First-principles data

Q: What does DFT (PBEsol) give for GeHfN2O in No. 9 (remark: doubtful)?
A: The hole mass (harmonic mean over directions) is 2.923 m_e.

Q: What does DFT-LDA give for BaCa2N4SrZn2 in No. 38?
A: The hole mass (harmonic mean over directions) is 0.611 m_e, the shear modulus (Hill average) is 30.71 GPa, the Young's modulus (Hill average) is 81.91 GPa, the highest zone-centre vibration of the computed cell is 717.7 cm⁻¹, the Poisson's ratio (Hill average) is 0.334 and the longitudinal speed of sound in a polycrystal is 5.136 km/s.